Simulation summary

- sodium potassium zirconium selenide (NaK3ZrSe4) (P-43m, #215): r2SCAN meta-GGA (remark: doubtful) directional harmonic mean hole mass ⟨1/mh*⟩⁻¹ 6.198 m_0
- NaPd3B (P6/mmm): DFT-LDA density of states N(E) averaged over approximately EF ± 0.2 eV 0.211 states/eV per atom
- TaPt2S3Se3 (P3m1), -0.8% uniaxial strain along [1-100]: rVV10 mean atomic volume 21.2 Å^3/atom
- intermetallic IrRh2Zn (I-4m2, #119): GGA-PBEsol (remark: without LO-TO splitting) highest optical phonon frequency at Γ 252 cm⁻¹
- YSc2GaO (P4/mmm): r2SCAN meta-GGA product of resistivity and electron mean free path along the c direction 13.08 10⁻¹⁶ Ω m²
- silver titanium telluride (Ag4TiTe4) (I-42m, #121): HSE06 hybrid DFT C13 27.67 GPa, C33 46.70 GPa, C44 12.31 GPa, ν (Hill average) 0.335, longitudinal acoustic velocity (polycrystalline average) 2.907 km s⁻¹, polycrystalline shear wave velocity 1.448 km s⁻¹
- diniobium carbide (Nb2C) (P-3m1, #164): CHGNet 0.3.0 (machine-learned potential) mean atomic volume 14.4 Å^3/atom
- rubidium lithium gallium sulfide (RbLiGa2S4) (I-4, #82), (100) biaxial strain, ε∥ = +3%, ε⊥ = 0: PET-OMAD-S (machine-learned potential) frequency of the lowest Γ-point optical mode (negative values denote imaginary frequencies) -44.74 cm⁻¹
- intermetallic Mg2CdSc6Hg3 (Cmmm, #65): MGGAC density of states N(E) averaged over approximately EF ± 0.4 eV 0.805 states/eV per atom
- lanthanum aluminum silicide (La2AlSi2) (Immm, #71): r2SCAN meta-GGA resistivity ρ at 300 K 57.7 uOhm cm
- CuC2N3 (Cmcm): MACE-MPA-0+D3(BJ) (machine-learned potential) (remark: doubtful: it relaxed to a cell whose proportions differ from the given one's by over 8%) formation energy per atom 0.27 eV/atom
- GeSeSnTe (R3m, #160), (0001)-plane biaxial strain: +3%: BEEF-vdW energy relative to the unstrained structure 10.29 meV/atom, avg. in-plane stress (+ = tension) 1.837 GPa
- yttrium scandium copper silicide (Y3Sc3CuSi2) (P-62m, #189): GGA-PBEsol (remark: doubtful) ρab (phonon-limited, 300 K) 216.1 uOhm cm, phonon-limited electrical resistivity ρc at 300 K 217.6 uOhm cm, λep 0.626, electronic mean free path ℓ at 300 K 1.133 nm
- zirconium platinum gallium antimonide (Zr2Pt2GaSb) (I-42d, #122): r2SCAN meta-GGA (remark: doubtful) average electronic part of the relative permittivity 16.10, mean long-wavelength refractive index 4.013
- intermetallic CsRbCa2Bi2 (P4mm, #99): BLYP mean atomic volume 47.5 Å^3/atom
- manganese indium gallium carbide (Mn6InGaC2) (Fm-3m, #225): SCAN+rVV10 density of states N(E) averaged over approximately EF ± 0.2 eV 0.440 states/eV per atom, DOS spin polarization near EF -48.32 %, largest single-site spin moment (m_max) 3.368 μ_B
- magnesium copper phosphide (MgCuP) (F-43m, #216): HSE06 hybrid DFT theoretical bandgap 1.60 eV
- AsCdGeSb (Cc, #9): GGA-PBEsol distance from germanium to the closest atom in its first coordination shell 2.460 Å, longest center-to-vertex distance in the Ge coordination polyhedron 2.648 Å
- intermetallic MoAl2 (Pmmn, #59): GGA-PBEsol mean atomic volume 15.2 Å^3/atom
- CaCdCl2O2Pb (Cm, #8): HSE06 hybrid DFT (remark: doubtful: it includes the strain energy of another functional's geometry) formation energy per atom -1.74 eV/atom
- BaCu2HfTe4 (I222): GGA-PBEsol (remark: doubtful) average electronic part of the relative permittivity 10.05, mean long-wavelength refractive index 3.170
- Al2BP3 (I-4m2, #119), sheared by +2.25% between the [001] and [110] axes: TASK theoretical bandgap 1.52 eV
- intermetallic HfAuCuZn (F-43m, #216): GGA-PBEsol (remark: without LO-TO splitting) highest optical phonon frequency at Γ 155 cm⁻¹
- ordered AlP0.4As0.6 (I-4m2, #119): GFN1-xTB (tight binding) C44 41.91 GPa, ν (Hill average) 0.301, HV (empirical estimate) 4.765 GPa, longitudinal acoustic velocity (polycrystalline average) 5.839 km s⁻¹, polycrystalline shear wave velocity 3.115 km s⁻¹, Debye temperature from elastic constants 372.4 K
- ScTiZr6Cu4 (I4mm): HSE06 hybrid DFT theoretical bandgap 0.00 eV
- InKO6Si2 (C2/c, #15): r2SCAN+D3(BJ) (remark: doubtful) directional harmonic mean hole mass ⟨1/mh*⟩⁻¹ 2.892 m_0
- PdCd (P4/mmm): HSE06 hybrid DFT density of states N(E) averaged over approximately EF ± 0.2 eV 0.225 states/eV per atom, average electron speed at the Fermi level 12.36 10⁵ m/s
- intermetallic ScTaTiFe3 (I4/mmm, #139): HSE06 hybrid DFT theoretical bandgap 0.00 eV
- barium osmium bismuth oxide (Ba2OsBiO6) (R-3, #148), under 6 GPa: HSE06 hybrid DFT (remark: not the ground state) frequency of the lowest Γ-point optical mode (negative values denote imaginary frequencies) 39.26 cm⁻¹
- Ca2OTe (I-42d): r2SCAN meta-GGA mean atomic volume 24.5 Å^3/atom
- zirconium ruthenium silicide (ZrRuSi2) (R-3m, #166): HSE06 hybrid DFT density of states N(E) averaged over approximately EF ± 0.2 eV 0.318 states/eV per atom, average electron speed at the Fermi level 4.809 10⁵ m/s, polycrystalline shear modulus in the Voigt-Reuss-Hill approximation 77.77 GPa, isotropic Young's modulus in the Voigt–Reuss–Hill (VRH) scheme 204.3 GPa, C11 332.1 GPa, C12 186.3 GPa
- Au4Ga4LaSc2Y (C2/m, #12): GGA-PBEsol formation energy per atom -0.82 eV/atom